Computed values

Within r²SCAN with semicore states, a Zn atom (bonded to 5 O at 1.95 to 2.31 Å) in amorphous InGaZnO4 cooled from the melt at 270 K/ps (non-defective cell, melt-quench realization 7) (remark: such values missed their lab check; a learned potential made the glass) is found to have a ⁶⁷Zn quadrupolar coupling constant C_Q of -14.4 MHz.

Within r²SCAN with semicore states, a Zn atom (bonded to 5 O at 2.06 to 2.14 Å) in amorphous In-Zn-O with In:Zn = 1:3 (non-defective cell, melt-quench realization 4) (remark: such values missed their lab check; a learned potential made the glass) is found to have a ⁶⁷Zn quadrupolar coupling constant C_Q of 15.0 MHz.

A Zn atom (bonded to 3 O; 3.07 Å from the defect) at an O vacancy (charge +2; the missing O was bonded to 1 In and 2 Ga; nearest metals In at 2.2 Å, Ga at 3.0 Å, Ga at 3.0 Å, Zn at 3.1 Å and Ga at 3.4 Å) in a-In–Ga–Zn–O with cation ratio In:Ga:Zn = 1:1:2 was studied in HSE06 on r²SCAN geometries (remark: such values missed their lab check; a learned potential made the glass), where its ⁶⁷Zn quadrupolar coupling constant C_Q equals 53.4 MHz.

A Zn atom (bonded to 3 O at 1.84 to 1.91 Å) in amorphous Ga-Zn-O with Ga:Zn = 1:5 (non-defective cell, melt-quench realization 2) was studied in LAK on r²SCAN geometries (remark: such values missed their lab check; a learned potential made the glass), where its ⁶⁷Zn quadrupolar coupling constant C_Q equals 59.7 MHz.

A Zn atom (neighbours O at 1.92, 1.96 and 1.98 Å; H at 1.68 Å; nearest metal Zn at 2.89 Å; 1.68 Å from the defect) at an O vacancy holding one H (charge -1; as H on metal; the missing O was bonded to 1 In and 2 Zn; nearest metals Zn at 1.9 Å, Zn at 1.9 Å, In at 2.5 Å, Zn at 3.0 Å and Ga at 3.1 Å) in a-In–Ga–Zn–O with cation ratio In:Ga:Zn = 1:1:4 was studied in r2SCAN meta-GGA (remark: such values missed their lab check; a learned potential made the glass; metals trap two of the electrons, and in HSE06 such forms are almost never as stable as charge +1; includes a lasting rearrangement of the glass), where its ⁶⁷Zn quadrupolar coupling constant C_Q equals 6.7 MHz and its EFG asymmetry parameter η equals 0.12.

Within r2SCAN meta-GGA, a Zn atom (bonded to 4 O; 3.86 Å from the defect) at an O vacancy (charge +2; the missing O was bonded to 1 In, 1 Ga and 2 Zn; nearest metals Ga at 1.9 Å, In at 2.4 Å, Zn at 2.4 Å, Zn at 2.9 Å and Zn at 3.0 Å) in a-In–Ga–Zn–O with cation ratio In:Ga:Zn = 3:1:2 (remark: such values missed their lab check; a learned potential made the glass; includes a lasting rearrangement of the glass; the sign means little, as η is near 1) is found to have a ⁶⁷Zn quadrupolar coupling constant C_Q of -21.3 MHz and an EFG asymmetry parameter η of 0.93.

A Zn atom (bonded to 5 O; 3.56 Å from the defect) at an O vacancy holding two H (charge 0; as two H on metals; the missing O was bonded to 1 In and 3 Zn; nearest metals Zn at 2.0 Å, Zn at 2.1 Å, In at 2.4 Å, Zn at 2.6 Å and Zn at 2.6 Å) in amorphous In-Zn-O with In:Zn = 1:5 was studied in r2SCAN meta-GGA (remark: such values missed their lab check; a learned potential made the glass), where its ⁶⁷Zn quadrupolar coupling constant C_Q equals 19.1 MHz and its EFG asymmetry parameter η equals 0.46.

Within r²SCAN with semicore states, a Zn atom (bonded to 4 O at 1.94 to 2.00 Å) in amorphous In-Zn-O with In:Zn = 2:1 (non-defective cell, melt-quench realization 1) (remark: such values missed their lab check; a learned potential made the glass; the sign means little, as η is near 1) is found to have a ⁶⁷Zn quadrupolar coupling constant C_Q of -19.3 MHz.

Within r²SCAN with semicore states, a Zn atom (bonded to 4 O at 1.91 to 1.98 Å) in a-In–Ga–Zn–O with cation ratio In:Ga:Zn = 1:3:6 (non-defective cell, melt-quench realization 1) (remark: such values missed their lab check; a learned potential made the glass) is found to have a ⁶⁷Zn quadrupolar coupling constant C_Q of -16.5 MHz.

Within LAK on r²SCAN geometries, a Zn atom (neighbours O at 1.93, 1.95, 1.96 and 2.05 Å; nearest metal Zn at 3.02 Å; 2.3 Å from the defect) at interstitial H (charge +1; as a hydroxyl; nearest metals Zn at 2.3 Å, In at 2.6 Å, In at 2.8 Å, In at 2.9 Å and Zn at 3.2 Å) in amorphous In-Zn oxide (In:Zn = 1:2) (remark: such values missed their lab check; a learned potential made the glass) is found to have a ⁶⁷Zn quadrupolar coupling constant C_Q of 16.8 MHz and an EFG asymmetry parameter η of 0.48.

Within r2SCAN meta-GGA, a Zn atom (bonded to 4 O at 1.90 to 2.02 Å) in amorphous In-Ga-Zn oxide (In:Ga:Zn = 1:3:2) (defect-free, quenched sample 7) (remark: such values missed their lab check; a learned potential made the glass) is found to have a ⁶⁷Zn quadrupolar coupling constant C_Q of -16.8 MHz and an EFG asymmetry parameter η of 0.73.